First-principles data

* O_Al in IrAl(110) (top surface layer, Al/Ir-terminated), O relaxes off the site: BEEF-vdW on rescaled rev-vdW-DF2 geometries (remark: the same calculation in rev-vdW-DF2 missed its lab check on pure metals; reference state: a whole plane shifted sideways, so it may depend on the slab's size) impurity segregation energy, E(this site) − E(same site type 4.4 Å deep) -2.52 eV
* amorphous In-Zn oxide (In:Zn = 5:1), O atom (of a hydroxyl; neighbours In at 2.19 Å (which has 5 O), In at 2.24 Å (6 O), In at 2.32 Å (3 O); H at 1.008 Å; 1.01 Å from the defect) at interstitial H (charge -1; as a hydroxyl; nearest metals In at 2.4 Å, In at 2.6 Å, In at 2.6 Å, In at 2.9 Å and In at 3.0 Å): LAK on r2SCAN geometries (remark: such values missed their lab check; a learned potential made the glass; it may ionize in a larger cell; metals trap two of the electrons, and in HSE06 such forms are almost never as stable as charge +1; includes a lasting rearrangement of the glass) oxygen-17 quadrupolar coupling C_Q 4.74 MHz, quadrupolar asymmetry 0.89
* a-SiO2 (4.1 OH/nm²), etch step (*O)SiF3 + CF4(g) → *OCF3 + SiF4(g) (CF4 breaking the last Si-O back bond; once the site has reacted with 2 HF), at the Si that starts bonded to F at 1.56, F at 1.57, F at 1.57 and O at 1.60 Å, whose 1.60 Å bond breaks, 1.45 nm² cell: HSE06-D3(BJ)//r2SCAN+rVV10 (remark: not checked against measurements; one patch of a glass that a learned potential made; one site of one small amorphous model; the surface is metastable, as it has a lower form) pre-reaction adsorption energy (negative = favorable) -0.17 eV, reaction energy from separated reactants to separated products 0.19 eV, energy of the separated products relative to the separated reactants for the best site found 0.04 eV, reaction energy before product desorption (relative to isolated reactants) -0.04 eV
* zinc blende indium phosphide (F-43m), V_P, charge 0, spin 1/2, about D2d symmetry, nucleus: P with 4 In at 2.56 Å, 6.54 Å from the atom with the most spin, mean of 8 alike: r2SCAN on HSE06 geometries (remark: this charge is never the stable one; a mean over unlike nuclei or directions; the isotropic part lacks core polarization) isotropic ³¹P hyperfine coupling constant 19.2 MHz, axial hyperfine parameter b of phosphorus-31 (with A∥ = a + 2b) 2.38 MHz
* NiSi2 (Fm-3m), Ga on Ni's site: DFT (PBEsol) (remark: not checked against measurements) principal value of the isotropic elastic dipole tensor, P (positive = expansive) 13.9 eV
* silyl-transfer reaction TaBr5 + SiH4 → Ta(SiH3)Br4 + HBr in the gas phase: ωB97X-D3(BJ) reacting Ta-Br bond length in reactant 1 2.46 angstrom, MBO(Ta–Br) for the reacting bond in the first reactant 1.15, Hirshfeld charge of Ta in the first reactant 0.48 e, bond distance d(H–Si) (reactant 2, reacting bond) 1.48 angstrom, second-reactant Mayer bond order for the H–Si bond that undergoes reaction 0.96
* HZO (Pc), W_Hf, net spin 2 μB at charge -2 and 1 μB at charge -3: hybrid DFT (HSE06) (remark: one charge is never the lowest (negative U); from an extrapolated curve; such barriers missed their lab check, and real ones can be far lower) nonradiative electron capture barrier in the Marcus approximation, charge state -2 before capture 0.09 eV
* gas-phase dissociative ionization e⁻ + ZnEt(nPr) → ZnEt + nPr⁺ (rearranged) + 2 e⁻: PBE0-D3(BJ)//ωB97X-D3(BJ) (remark: not checked against measurements) thermochemical threshold at 0 K 9.91 eV
* clean Ru(0001), bis(2,4-dimethylpentadienyl)ruthenium adsorbed on a full inhibitor layer of aniline (bound by aniline → C6H6N* + ½ H2; 1.9 per nm²), less one molecule per cell,, 1.57 nm² cell: transition-state theory on optB88-vdW//r2SCAN+rVV10 (remark: not checked against measurements; with estimated vibrations) Arrhenius activation energy of molecular desorption at 250 °C 2.09 eV, decadic logarithm of the molecular desorption rate constant in s⁻¹ at 150 °C -5.3, decadic logarithm of the molecular desorption rate constant in s⁻¹ at 250 °C -0.5, decadic logarithm of the molecular desorption rate constant in s⁻¹ at 350 °C 2.7
* the aqueous equilibrium [Sr(H2O)9]²⁺ + C4H4O6²⁻ ⇌ [Sr(C4H4O6)(H2O)7] + 2 H2O, ligand, in any protonation state: L-tartrate: ωB97M-V/SMD//B3LYP-D4 with no outer waters (remark: this method missed its lab check; the method's mean absolute error on like measurements is 8.1 log units) log10 of the complex formation constant at 25 °C 3.3, standard free energy of reaction (ΔG°_r, 25 °C) -18.6 kJ/mol
* F-passivated 2×1 Si(100) surface with each dimer atom capped by a single F, one impact of a neutral 25 eV Ar atom, incident along the normal, aimed at a point 0.1 Å from the highest atom, which is F, on a line that passes 0.11 Å from F 1.5 Å above the top and 0.60 Å from Si at the top, slab at 0 K, depths below the host's highest atom, negative above it: r2SCAN molecular dynamics (remark: one trajectory, not a mean) projectile nearest-neighbour distance after 88.1 fs 3.15 angstrom, projectile nearest-neighbour distance after 129.5 fs 2.83 angstrom, projectile nearest-neighbour distance after 213.5 fs 3.08 angstrom, projectile nearest-neighbour distance after 294.3 fs 3.09 angstrom, projectile nearest-neighbour distance after 387.3 fs 3.00 angstrom, projectile nearest-neighbour distance after 441.3 fs 3.57 angstrom
* Ruddlesden-Popper Ba2TiO4, (001) film at 0% biaxial strain, space group Fmm2, the ideal Ruddlesden-Popper cell's axes a ≤ b: DFT (PBEsol) (remark: not checked against measurements; functionals disagree on whether it's polar) avg. Ti polar shift ∥ a 0.053 angstrom, avg. Ti polar shift ∥ b 0.053 angstrom, average polar displacement of Ti along c 0.000 angstrom
* GeSi (F-43m), struck Ge lattice atom, bonded to 4 Si, 144-atom cell at 0 K, kicked about 3° off [100], 52° from pointing at a bonded neighbour, on a line that passes 1.8 Å from the Si atom 4.2 Å ahead, one trajectory after a recoil of 17.2 eV: r2SCAN molecular dynamics time to peak potential energy 135.4 fs, distance between the recoiling atom and its original site at the time of maximum PE 3.94 angstrom, Ge–Ge distance of closest approach in the simulation cell 2.09 angstrom, d_min(Ge–Si) reached in the cell 2.05 angstrom, Si–Si distance of closest approach in the simulation cell 2.14 angstrom
* Ni2Sc3Si3 (Cmcm), r2SCAN structure, axes a < b < c: PBEsol + Boltzmann transport with a constant relaxation time (remark: the same calculation in r2SCAN missed its lab check on Hall coefficients for a constant mean free path) low-field ordinary Hall constant at 295 K for a field applied along the a direction (positive if hole-like) -3.23 ×10⁻¹⁰ m³/C, ordinary Hall coefficient for B ∥ b and ω_cτ ≪ 1 at 295 K (R_H < 0 for electrons) 4.76 ×10⁻¹⁰ m³/C, low-field ordinary Hall coefficient R_H at 295 K for B ∥ c 9.53 ×10⁻¹⁰ m³/C, ordinary Hall effect (OHE) coefficient averaged over orientations at 295 K (weak field, negative for electrons) 3.69 ×10⁻¹⁰ m³/C
* a-Ga-Zn-O (Ga:Zn = 5:1) containing an O_i defect, at a site where it rests at charge 0 as a peroxide ion, with O bonded to Ga at 1.94 Å, Ga at 2.03 Å, and O bonded to Ga at 1.91 Å, Ga at 2.08 Å: HSE06 (relaxed in HSE06) (remark: a learned potential made the glass; not checked against measurements, and a related check on crystals missed; one site in one model; a lower form of another sort isn't counted) effective U parameter (correlation energy) -0.94 eV
* one Si atom in Cu(111) (substitutional site, top surface layer): RPBE on rescaled rev-vdW-DF2 geometries (remark: the same calculation in rev-vdW-DF2 missed its lab check on pure metals) substitution energy E_sub (Si on the Cu site, elemental solid reference states) -0.46 eV, impurity segregation energy, E(this site) − E(same site type 4.1 Å deep) -0.23 eV
* single K adatom on a free-standing pristine 1H-TaS2 monolayer, where it lands: rev-vdW-DF2 net atomic charge of K from Bader analysis 0.88 e, site-projected moment of K (Hirshfeld scheme) 0.00 Bohr magnetons, total magnetic moment 0 Bohr magnetons, minimum K–S distance 3.06 angstrom
* a-HfO2 (6.7 OH/nm²), reaction Hf(NMe2)4 → HfC8H24N4(H)* (in which the surface's O-H bond parts, with what it took from the surface in brackets; Hf(NMe2)4 = tetrakis(dimethylamido)hafnium) at a full inhibitor layer of hexanethiol (bound by HexSH + OH* → C6H13S* + H2O; 4.2 per nm²), less one molecule per cell,, 1.19 nm² cell, gas at 10 Pa: transition-state theory on rev-vdW-DF2//r2SCAN+rVV10 (remark: not checked against measurements; from a constrained structure, not a true saddle; one patch of a glass that a learned potential made; the product can fall back, so it assumes a further step that takes 1 s; the reference layer relaxed to a lower form; the top may be a constrained point on the way into the layer; with estimated vibrations) log₁₀ of the net reaction rate per surface site (s⁻¹) at 150 °C, side reactions ignored -12.6, log₁₀ of the net reaction rate per surface site (s⁻¹) at 250 °C, side reactions ignored -14.2, log₁₀ of the net reaction rate per surface site (s⁻¹) at 350 °C, side reactions ignored -15.2
* wurtzite beryllium oxide (P6_3mc): DFT (r2SCAN) diagonal element of the isotropic on-site force-constant matrix of O 20.6 eV/Å²
* wurtzite gallium nitride, H_i–N_i, charge +1, spin 1/2, about C1 symmetry, nucleus: Ga with 4 N at 1.91 to 1.92 Å, 1.91 Å from the atom with the most spin: hybrid DFT (HSE06) nuclear quadrupole coupling constant (NQCC) of gallium-69 22.0 MHz, η_EFG 0.18, spin density integrated over the atom's Voronoi cell -0.004 electrons, integrated s spin density inside the atomic PAW sphere -0.004 electrons, atomic p spin population ρ_p (PAW sphere) -0.011 electrons, atomic d spin population ρ_d (PAW sphere) 0.006 electrons
* electron-impact cracking of GaHI2 gas to GaI2⁺ + H + 2e⁻: B2GP-PLYP-D3(BJ)//ωB97X-D3(BJ) (remark: not checked against measurements) thermochemical threshold at 0 K 10.26 eV
* TiCl4 adsorbed at the bare (101) facet of anatase-phase TiO2, coverage 0.86 per nm², intact: ωB97M-V//r2SCAN+rVV10 (remark: not checked against measurements) adsorbate binding energy E_b (more negative = stronger binding) -1.74 eV
* AlPt (P2_13), random substitution of aluminum by platinum, 6.2 per 100 lattice sites, or 12% of the Al sites: DFT (PBEsol) atomic RMSD from ideal lattice sites 0.14 angstrom, largest principal strain against the perfect crystal at equal volume (in any cell, uncertain by up to 2 points) 1.0 %
* adsorbed selenium atom on freestanding single-layer WSe2 (2H phase) under a biaxial tensile strain of 2%: dielectric-dependent range-separated hybrid r2SCAN equilibrium charge state at midgap 0.00 e, sole stable charge state 0.00 e